PBE run on orthorhombic CoNiGeSi [No. 31], 2 + 2 superlattice finished: mass per unit volume = 7.132 g/cm³, average distance from each atom to its closest neighbor = 2.311 angstrom, a-axis length = 3.180 angstrom, lattice constant b = 10.82 angstrom, c-axis length = 5.908 angstrom, mean interatomic distance between nickel and its 10 nearest neighbouring atoms = 2.560 angstrom